Computed values

Task: estimate the DFT-r2SCAN result for NiSn₃S₆ (space group C2/m).
Answer: calculated direct gap E_g^dir 0.45 eV

Task: estimate the r²SCAN+U result for NiMnO(PO₄) (space group C2/c) (remark: the magnetic order is undecided).
Answer: net magnetic moment μ 0.2 Bohr magnetons per atom